First-principles data

According to transition-state theory on rev-vdW-DF2//r2SCAN+rVV10, the reaction HfCl4 → HfCl3* + Cl* at a full inhibitor layer of 3-hexyne (bound by hexyne + H* → C6H11*; 2.5 per nm²) on a-HfO2 (6.7 OH/nm²) (surface cell area 1.19 nm², p = 10 Pa) (remark: not checked against measurements; a lower path may exist; from a constrained structure, not a true saddle; includes a rearrangement of the surface; one patch of a glass that a learned potential made; the product can fall back, so it assumes a further step that takes 1 s; the top may be a constrained point on the way into the layer; with estimated vibrations) has a log10 of the net turnover frequency in s⁻¹ at 150 °C, neglecting competing reactions of -5.4, a log10 of the net turnover frequency in s⁻¹ at 250 °C, neglecting competing reactions of -6.3 and a log10 of the net turnover frequency in s⁻¹ at 350 °C, neglecting competing reactions of -7.4. According to transition-state theory on rev-vdW-DF2//r2SCAN+rVV10, the reaction MoO2Cl2 → MoO2Cl* + Cl* at a full inhibitor layer of butylamine (bound by BuNH2 → C4H10N* + ½ H2; 5.9 per nm²) on bare Mo(110) slab (surface cell area 1.54 nm², p = 10 Pa) (remark: not checked against measurements; from a constrained structure, not a true saddle; the adsorbed precursor is ionized, so this holds only at about one per cell; the inhibitors move aside, over an unknown barrier; the rate leaves out the wait in a deeper state, so may be far too fast; the top may be a constrained point on the way into the layer; with estimated vibrations) has a log10 of the net turnover frequency in s⁻¹ at 250 °C, neglecting competing reactions of -18.5, a log10 of the net turnover frequency in s⁻¹ at 400 °C, neglecting competing reactions of -14.5 and a log10 of the net turnover frequency in s⁻¹ at 550 °C, neglecting competing reactions of -11.9. At the transition-state theory on rev-vdW-DF2//r2SCAN+rVV10 level, the reaction Ru(tmm)(CO)3 → C7H5O3Ru* + H* (by C-H scission; Ru(tmm)(CO)3 = tricarbonyl(trimethylenemethane)ruthenium) at a full inhibitor layer of ethanol (bound by EtOH → C2H5O* + ½ H2; 4.2 per nm²), less one molecule per cell, on bare Pt(111) slab (surface cell area 1.67 nm², p = 10 Pa) (remark: not checked against measurements; assumes that the H is carried off; with estimated vibrations) shows a log10 of the net turnover frequency in s⁻¹ at 150 °C, neglecting competing reactions of -10.1, a log10 of the net turnover frequency in s⁻¹ at 250 °C, neglecting competing reactions of -8.6 and a log10 of the net turnover frequency in s⁻¹ at 350 °C, neglecting competing reactions of -7.5. At the transition-state theory on rev-vdW-DF2//r2SCAN+rVV10 level, the reaction Ru(tmm)(CO)3 → Ru(tmm)(CO)2* + CO (Ru(tmm)(CO)3 = tricarbonyl(trimethylenemethane)ruthenium) at a full inhibitor layer of trimethoxy(propyl)silane (bound by Si(nPr)(OMe)3 + H* → SiC5H13O2* + CH4O; 2.8 per nm²) on a-SiO2 (4.1 OH/nm²) (surface cell area 1.45 nm², p = 10 Pa) (remark: not checked against measurements; a structure isn't fully relaxed; from a constrained structure, not a true saddle; one patch of a glass that a learned potential made; the final products' energy is unknown; the slab has a lower form; with estimated vibrations) shows a log10 of the net turnover frequency in s⁻¹ at 150 °C, neglecting competing reactions of -77.3, a log10 of the net turnover frequency in s⁻¹ at 250 °C, neglecting competing reactions of -62.8 and a log10 of the net turnover frequency in s⁻¹ at 350 °C, neglecting competing reactions of -53.0. According to transition-state theory on optB88-vdW//r2SCAN+rVV10, the reaction Ti(NMe2)4 → Ti(NMe2)3* + NMe2* (Ti(NMe2)4 = tetrakis(dimethylamido)titanium) on bare W(110) slab (surface cell area 1.13 nm², p = 10 Pa) (remark: r2SCAN+rVV10 missed its lab check on sticking probabilities; the product can fall back, so it assumes a further step that takes 1 s; with estimated vibrations) has a log10 of the net turnover frequency in s⁻¹ at 150 °C, neglecting competing reactions of -2.9, a log10 of the net turnover frequency in s⁻¹ at 250 °C, neglecting competing reactions of -2.3, a log10 of the net turnover frequency in s⁻¹ at 350 °C, neglecting competing reactions of -2.0 and a log10 of the net turnover frequency in s⁻¹ at 450 °C, neglecting competing reactions of -1.7. At the transition-state theory on HSE06-D3(BJ)//r2SCAN+rVV10 level, the reaction [C5H7O2]* + MoO2Cl2 → Cl* + [C5H7O2]MoO2Cl* at a full inhibitor layer of acetylacetone (enol) (bound by Hacac + OH* → C5H7O2* + H2O; 3.6 per nm²), less one molecule per cell, on a-Al2O3 (7.2 OH/nm²) (surface cell area 1.11 nm², p = 10 Pa) (remark: not checked against measurements; a surface atom is drawn up, over an unknown barrier; from a constrained structure, not a true saddle; one patch of a glass that a learned potential made; the product can fall back, so it assumes a further step that takes 1 s; the slab has a lower form; the top may be a constrained point on the way into the layer; with estimated vibrations) shows a log10 of the net turnover frequency in s⁻¹ at 250 °C, neglecting competing reactions of -11.7, a log10 of the net turnover frequency in s⁻¹ at 400 °C, neglecting competing reactions of -12.1 and a log10 of the net turnover frequency in s⁻¹ at 550 °C, neglecting competing reactions of -12.3. According to transition-state theory on optB88-vdW//r2SCAN+rVV10, the reaction Ru(tmm)(CO)3 → Ru(tmm)(CO)2* + CO* (Ru(tmm)(CO)3 = tricarbonyl(trimethylenemethane)ruthenium) at a full inhibitor layer of 1-hexyne (bound by BuCCH → C6H9* + ½ H2; 6.1 per nm²), less one molecule per cell, on bare Cu(111) slab (surface cell area 1.48 nm², p = 10 Pa) (remark: not checked against measurements; from a constrained structure, not a true saddle; the inhibitors move aside, over an unknown barrier; the product can fall back, so it assumes a further step that takes 1 s; the top may be a constrained point on the way into the layer; with estimated vibrations) has a log10 of the net turnover frequency in s⁻¹ at 150 °C, neglecting competing reactions of -20.5, a log10 of the net turnover frequency in s⁻¹ at 250 °C, neglecting competing reactions of -17.0 and a log10 of the net turnover frequency in s⁻¹ at 350 °C, neglecting competing reactions of -15.8. At the transition-state theory on optB88-vdW//r2SCAN+rVV10 level, the reaction N-H* + SiH3Cl → N-SiH3* + HCl on amorphous Si3N4 with 4.3 NH2 and 4.3 NH per nm² (1.16 nm² cell, gas at 10 Pa) (remark: r2SCAN+rVV10 missed its lab check on sticking probabilities; its edge-sharing tetrahedra may be unusually reactive; one patch of a glass that a learned potential made; the adsorbed by-product has given its proton to another atom; the slab has a lower form) shows a log10 of the net turnover frequency in s⁻¹ at 150 °C, neglecting competing reactions of 1.5, a log10 of the net turnover frequency in s⁻¹ at 250 °C, neglecting competing reactions of 1.3, a log10 of the net turnover frequency in s⁻¹ at 350 °C, neglecting competing reactions of 1.1 and a log10 of the net turnover frequency in s⁻¹ at 450 °C, neglecting competing reactions of 1.0. At the transition-state theory on ωB97M-V//r2SCAN+rVV10 level, the reaction Si-H* + SiMe3(NMe2) → Si-NMe2* + SiHMe3 (SiMe3(NMe2) = (dimethylamino)trimethylsilane) on Si0.5Ge0.5(100)(2×1) at 1 ML H coverage (one H on each dimer atom) (surface cell area 1.22 nm², p = 10 Pa) (remark: r2SCAN+rVV10 missed its lab check on sticking probabilities; one random arrangement of the alloy; with estimated vibrations) shows a log10 of the net turnover frequency in s⁻¹ at 150 °C, neglecting competing reactions of -13.5, a log10 of the net turnover frequency in s⁻¹ at 250 °C, neglecting competing reactions of -11.3, a log10 of the net turnover frequency in s⁻¹ at 350 °C, neglecting competing reactions of -9.7 and a log10 of the net turnover frequency in s⁻¹ at 450 °C, neglecting competing reactions of -8.6. At the transition-state theory on optB88-vdW//r2SCAN+rVV10 level, the reaction O-H* + HfCpCl3 → O-HfCl3* + CpH (HfCpCl3 = trichloro(cyclopentadienyl)hafnium) on a-Ta2O5 (4.7 OH/nm²) (surface cell area 1.27 nm², p = 10 Pa) (remark: r2SCAN+rVV10 missed its lab check on sticking probabilities; includes a surface proton's move; one patch of a glass that a learned potential made; other bonds change too; the slab has a lower form; with estimated vibrations) shows a log10 of the net turnover frequency in s⁻¹ at 150 °C, neglecting competing reactions of -1.1, a log10 of the net turnover frequency in s⁻¹ at 250 °C, neglecting competing reactions of 1.5, a log10 of the net turnover frequency in s⁻¹ at 350 °C, neglecting competing reactions of 3.1 and a log10 of the net turnover frequency in s⁻¹ at 450 °C, neglecting competing reactions of 2.9. At the transition-state theory on rev-vdW-DF2//r2SCAN+rVV10 level, the reaction O-H* + hexyne → O-(hexyne·H)* (hexyne = 3-hexyne) on OH-covered Cu2O(100) (5.6 bridging OH per nm²), a model for native Cu oxide (surface cell area 1.43 nm², p = 10 Pa) (remark: this method missed its lab check on sticking probabilities; a lower path may exist) shows a log10 of the net turnover frequency in s⁻¹ at 150 °C, neglecting competing reactions of -9.9, a log10 of the net turnover frequency in s⁻¹ at 250 °C, neglecting competing reactions of -8.2, a log10 of the net turnover frequency in s⁻¹ at 350 °C, neglecting competing reactions of -7.1 and a log10 of the net turnover frequency in s⁻¹ at 450 °C, neglecting competing reactions of -6.4. At the transition-state theory on rev-vdW-DF2//r2SCAN+rVV10 level, the reaction SiMe2(NMe2)2 → SiC6H18N2(H)* (in which the surface's O-H bond parts, with what it took from the surface in brackets; SiMe2(NMe2)2 = bis(dimethylamino)dimethylsilane) on TiN(111) covered by a complete O layer continuing the N sublattice, with H on one third of the O atoms (surface cell area 0.93 nm², p = 10 Pa) (remark: this method missed its lab check on sticking probabilities; no saddle was found; the product can fall back, so it assumes a further step that takes 1 s) shows a log10 of the net turnover frequency in s⁻¹ at 150 °C, neglecting competing reactions of -1.9, a log10 of the net turnover frequency in s⁻¹ at 250 °C, neglecting competing reactions of -4.3, a log10 of the net turnover frequency in s⁻¹ at 350 °C, neglecting competing reactions of -6.0 and a log10 of the net turnover frequency in s⁻¹ at 450 °C, neglecting competing reactions of -7.2.